First-principles data

- Mn2P2S3Se3 (R3), +1% biaxial strain in the (0001) plane, other dimensions held: r2SCAN+rVV10 net moment 0.00 μB per atom
- ScTaO4 (Cmc21): SevenNet-l3i5 (machine-learned potential) (remark: without LO-TO splitting) top optical phonon 957 cm⁻¹
- wurtzite ZnTe (P63mc), +0.8% biaxial strain in the (0001) plane: bond-order (force field) energy relative to the unstrained cell 1.051 meV/atom, mean in-plane stress, positive in tension 0.760 GPa
- Ce2SbO2 (I4/mmm), using the Ce2BiO2 cell parameters: DFT (PBEsol) (remark: doubtful) density of states within about 0.2 eV of the Fermi level 1.944 states/eV per atom
- Al4Se3S (P3m1): r2SCAN+D4 energy of formation -0.87 eV per atom
- AuAlGa (F-43m): DFT (r2SCAN) volume 18.3 Å³ per atom
- SrAl2Si2 (P-3m1), (0001) biaxial strain, ε = +1.5%: PBE+D3(BJ) density of states within about 0.2 eV of the Fermi level 0.121 states/eV per atom
- WMoO6 (P4mm), (001) biaxial strain, ε = +0.75%: HSE06@PBE calculated band gap 1.77 eV
- Sb2Te3, isolated sheet: r2SCAN+D3(BJ) calculated band gap 0.94 eV
- NaLi2F3 (P21/m): SevenNet-l3i5 (machine-learned potential) energy of formation -2.87 eV per atom
- Gd4N2Se3 (Pnnm): PBE+U volume 23.4 Å³ per atom
- LuIn3 (Pm-3m), using the LaIn3 cell parameters: DFT (r2SCAN) mean distance to the nearest neighbour 3.370 Å, mean distance from the Lu site to its 12 nearest neighbours 3.370 Å